Simulation summary

Calculations on Pt2NCl (space group P-4m2) with PBEsol yield a Voigt–Reuss–Hill shear modulus of 28.87 GPa, a modulus of elasticity (Hill average) of 81.34 GPa, a second-order elastic constant C11 of 197.9 GPa, a second-order elastic constant C12 of 91.09 GPa, a second-order elastic constant C13 of 136.3 GPa and a second-order elastic constant C33 of 261.0 GPa.

With PBE, we obtain for Zr2NbCN2 (space group P-3m1) a mean atomic volume of 12 A^3/atom.

With r²SCAN, we obtain for YScInN3 (space group P3m1) (uniaxial strain ε = -1% along [0001]) a conduction-band effective mass of 0.50 m₀.

With PBEsol, we obtain for bismuth oxyfluoride (space group Pbcm) a ΔH_f of -1.9 eV per atom.

With WC, we obtain for SiSn (space group Pm-3m) a mean atomic volume of 21 A^3/atom.

Calculations on PbZn2PBi (space group P4mm) with PBE yield a mean atomic volume of 27 A^3/atom.

Calculations on cobalt aluminide (space group Pm-3m) (using the RuAl cell parameters) with PBEsol yield a mean density of states in a window of roughly ±0.2 eV centred on E_F of 0.584 states/eV per atom, a ⟨v_F⟩ of 2.715 10⁵ m/s, a largest local magnetic moment (spin contribution) of 0.000 μ_B, a free-carrier plasma energy averaged over all directions of 3.711 eV and a ⟨ρλ⟩ (orientational average) of 17.57 10⁻¹⁶ Ω m².

Calculations on CoAuIn2Al2 (space group R-3m) with PBEsol yield a mean density of states in a window of roughly ±0.2 eV centred on E_F of 0.517 states/eV per atom.

With PBEsol, we obtain for a sheet of MoS2 a mean NN distance of 2.391 Å, a thickness d from the bottommost to the topmost atom of 3.117 Å, a cell length a of 3.141 Å and a mean bond length between the S site and its 3 nearest neighbours of 2.391 Å.

With PBE, we obtain for Hf2SiGe (space group Pmmm) (on the lattice of Ti2SiGe) a mean density of states in a window of roughly ±0.2 eV centred on E_F of 0.347 states/eV per atom.

Calculations on SnSiNSb (space group P3m1) (external pressure of 2 GPa) with rev-vdW-DF2 yield a mean density of states in a window of roughly ±0.2 eV centred on E_F of 0.155 states/eV per atom and a ⟨v_F⟩ of 4.763 10⁵ m/s.

Calculations on AuCuPtSn (space group F-43m) with PBEsol (remark: doubtful: it includes the strain energy of another functional's geometry) yield a ΔH_f of -0.1 eV per atom.

With PBE, we obtain for ScGaAlN3 (space group I4mm) a ΔH_f of -1.0 eV per atom.

Calculations on Ca6PAs3 (space group R-3m) with PET-MAD-S 1.6 (machine-learned potential) yield a ΔH_f of -1.1 eV per atom.

Calculations on RbBa4Sb3O (space group I4/mcm) (+2% biaxial strain in the (001) plane) with PBE yield a calculated band gap of 1.0 eV.

Calculations on B2NAs (space group P-4m2) (under biaxial strain of +0.5% in the (110) plane) with MACE-MPA-0+D3(BJ) (machine-learned potential) (remark: doubtful: it relaxed to a cell whose proportions differ from the given one's by over 8%) yield a strain energy per atom of 0.585 meV atom⁻¹ and a ⟨σ_∥⟩ (tension positive) of 1.986 GPa.